Simulation summary

[PBEsol on r2SCAN geometries] titanium silicon carbide (P63/mmc, hexagonal), vacancy-assisted Pt migration, Si-site substitutional–vacancy pair, vacancy also on the Si site (remark: not checked against measurements; activation energies built on it missed their lab check): activation energy for migration within the (001) plane = 0.71 eV, maximum saddle-point energy of the dopant-moving jumps, with the lowest dopant–vacancy pair as zero = 0.12 eV
[PBEsol] hydroxylated α-Al2O3(0001), with 15.3 bridging OH per nm², band of the antisymmetric deformation of CH3 bonded to N (mixed with the antisymmetric deformation of CH3 bonded to Si; 4 modes per cell) at the reacting site before the step O-H* + O-SiMe2(NMe2)* → (O)2SiMe2* + HNMe2 (earlier: SiMe2(NMe2)2 binds at O-H and loses NMe2 as HNMe2), 1.4 nm² cell (remark: such values missed their lab check in r2SCAN+rVV10): intensity-weighted mean harmonic frequency = 1426 cm^-1
[r2SCAN with HSE06 band edges + a hydrogenic model with r2SCAN's band mass] Ga3AlP4 (P-43m, cubic), Mg atom occupying an Al lattice site (MgAl), ordered phase of the alloy (remark: this method missed its lab check): acceptor level (0/−1) above E_v = 0.08 eV, acceptor level (0/−1) below E_c = 2.21 eV
[r²SCAN] amorphous In-Ga-Zn oxide (In:Ga:Zn = 4:2:3), O atom (bonded to 2 In, 1 Ga and 1 Zn; 3.39 Å from the defect) at an O vacancy with one H 2.8 Å away (charge -1; as H on metal; the missing O was bonded to 3 In; the metals nearest to the vacant site are In at 1.9 Å, In at 2.0 Å, In at 2.5 Å, In at 3.1 Å and In at 3.2 Å) (remark: such values missed their lab check; a learned potential made the glass; metals trap two of the electrons, and in HSE06 such forms are almost never as stable as charge +1; the sign means little, as η is near 1): electric quadrupole coupling constant C_Q of the O-17 nucleus = 2.04 MHz, η_Q = 0.93
[PW6B95-D3(BJ)//ωB97X-D3(BJ)] the gas-phase protolysis SiH(CH3)2(OCH3) + CH3OH → SiH(CH3)(OCH3)2 + CH4 (remark: the same calculation in ωB97M-V missed its lab check on activation energies): 298 K activation enthalpy for the singlet channel measured from the separated-reactant asymptote = 151.9 kJ/mol
[rev-vdW-DF2//r2SCAN+rVV10] a rearranged form of bare β-Si3N4(0001), after replacing 2 N by 3 O at 5.3 places per nm², 1.50 nm² cell (remark: a rebuilt layer, which a real surface needn't reach; the slab may be too thin): shift of the vacuum level from the unmodified surface, relative to the potential deep in the slab = 0.29 eV
[rev-vdW-DF2] pristine Ir(111), band of the bend of CH bonded to two C and Ir (mixed with the C-C stretch of CH bonded to two C and Ir; bend of CH bonded to two C and Pt; the 4th highest in wavenumber of 6 such; one mode per cell) at the reacting site after the step Pt(MeCp)Me3 → Pt(MeCp)Me2* + Me*, 1.0 nm² surface cell (remark: such values missed their lab check in r2SCAN+rVV10; other bonds also changed, which the equation doesn't show; the product may have lower forms): harmonic frequency ω = 920 cm^-1
[RPBE] interfacial boron interstitial in coincidence-matched C54-TiSi2(001)/TiN(111) with the TiN slab terminated by N, solute coverage of one atom per 1.38 nm², surface unit cells matched 7:19, relative rotation 4.2°, -3.1% and -3.6% strain on TiN, a < b < c setting (remark: the same calculation in r2SCAN missed its lab check; an idealized interface, with no sites tried inside the TiN; may depend strongly on the coverage; the host has moments that may be an artifact; the conductor would break within itself first; the fracture surfaces are metastable): solute-induced change in the work of separation per solute atom in the Rice-Wang model, solute on the TiSi2 side after fracture (negative = embrittling) = -0.18 eV
[r2SCAN on r2SCAN+rVV10 geometries] free-standing ZrO2 slab (parent phase: polar orthorhombic Pca21, orientation: (001), cation layers: 6), polar axis [001], 27 Å² surface cell with 1 × (N substituted for O on the P+ surface, H⁺ adsorbed on the P− surface) (remark: not checked against measurements; rough, as the bare film leaves this phase): reaction energy per pair of surface charges added to the bare film, consuming NH3 and releasing H2O (negative = favorable) = 2.968 eV
[PBEsol on rescaled r2SCAN geometries] titanium trialuminide (I4/mmm, tetragonal), unsupported (101) film with a thickness of 2.88 nm, made, tI8 D0₂₂ lattice, 33-layer slab cut 0.87 Å above the next Al layer, Al termination top and bottom (remark: not checked against measurements): energy ΔE above the bulk crystal at T = 0 K with Al metal as the reservoir for atoms in excess of stoichiometry = 0.114 eV atom⁻¹, surface energy per nominal area at 0 K (excess atoms referenced to Al metal) = 1.69 J m⁻²
[PBEsol on HSE06 geometries] monoclinic HfO2 (P21/c), W on Hf's site next to Zr on Hf's site, charge +1, spin 1/2, about C1 symmetry, nucleus: Hf with 7 O at 2.04 to 2.23 Å, 3.42 Å from the atom with the most spin: integrated spin magnetization in the atom's Voronoi volume = 0.009 electrons
[r²SCAN] Ru (P63/mmc), Ti-B pair (Ti on Ru's site and interstitial B), 96-site supercell, 4.51 Å apart, sharing 1 host neighbour, B beside 6 Ru (remark: not checked against measurements): pair binding energy (positive when binding is favorable) = 0.066 eV